Calculated properties

HMnOCl (space group No. 36) was studied in SevenNet-l3i5 (machine-learned potential), where its volume equals 15.0 Å³ per atom. Within PBEsol+DMFT, ScCrB4 (space group Cmmm) is found to have a calculated band gap of 0.00 eV. Within SevenNet-l3i5 (machine-learned potential), Pd2NiSi4 (space group No. 166) is found to have an elastic constant C44 of 32.05 GPa, a Poisson's ratio (Hill average) of 0.421, a longitudinal speed of sound in a polycrystal of 4.948 km/s, a transverse speed of sound in a polycrystal of 1.828 km/s and an elastic Debye temperature of 251.3 K. Within DFT (r2SCAN), TiVO3 (space group No. 221) (remark: not the ground state) is found to have a lowest optical phonon at the zone centre (negative if imaginary) of -175.6 cm⁻¹. Au4Ga3Sb3 (space group No. 156) was studied in hybrid DFT (HSE06), where its volume equals 22.1 Å³ per atom. Np (space group P4/nmm) (+2.4% biaxial strain in the (001) plane) was studied in r2SCAN+SOC, where its density of states within about 0.2 eV of the Fermi level equals 2.667 states/eV per atom, its mean Fermi velocity equals 1.558 10⁵ m/s and its mean in-plane stress, positive in tension equals 9.338 GPa. Sr3RhC3P2N (space group Pm) was studied in hybrid DFT (HSE06), where its calculated smallest direct gap equals 0.822 eV and its hole mass (harmonic mean over directions) equals 0.592 m_e. Within RPA@r2SCAN, HfSi3C4 (space group Amm2) (Pm order) is found to have an energy relative to the Amm2 order of -0.011 meV/atom.